DFT results

ordered CuIn₀.₁₂₅Ga₀.₈₇₅O₂(120) surface [C2/m, monoclinic] by r2SCAN => VBM depth below vacuum 4.9 eV
SbPO₂F₆ [P1̄, triclinic] by DD-r²SCANH with spin-orbit coupling => theoretical energy gap 10.6 eV